Computed values

hexagonal gallium(III) nitride, Li-for-Ga substitution complexed with a vacancy on the N sublattice, charge 0, spin 1/2, about Cs symmetry, nucleus: Ga with 4 N at 1.93 to 1.99 Å, 5.27 Å from the atom with the most spin, mean of 2 alike by DD-PBE0 on HSE06 geometries (remark: this charge is never the stable one; rough, as it's sensitive to the k-mesh; the isotropic part lacks core polarization) -> isotropic hf interaction constant a of ⁶⁹Ga 26.7 MHz, axial hyperfine coupling constant b of ⁶⁹Ga (with A∥ = a + 2b) 1.87 MHz